{"formula": "MoO2Cl2 on GaN(0001) covered by F at three-quarters of a monolayer, counted per top Ga atom", "case": "molecularly adsorbed at 0.95 per nm²", "xc": "rev-vdW-DF2//r²SCAN+rVV10", "remark": "not checked against measurements; the slab has an unscreened polarization field; a bond of the surface opens", "adsorption energy (negative if bound) [eV]": -1.71}